With transition-state theory on r²SCAN+rVV10 (no better than guessing on published processes), we obtain for the initial uptake of tricarbonyl(trimethylenemethane)ruthenium with no inhibitor on clean (111) surface of platinum in comparison with amorphous SiO₂ bearing 4.1 OH per square nanometer (P_prec = 10 Pa) (remark: this method missed its lab check on sticking probabilities; first steps on ideal surfaces, not a film's selectivity; one patch of a glass that a learned potential made; the reference surface relaxed to a lower form; the slab has a lower form; this approach missed its lab check on selectivity; uptake on Pt(111) may be too high) a log10 of the uptake rate on Pt(111) over that on SiO2 (150 °C) of 7.6.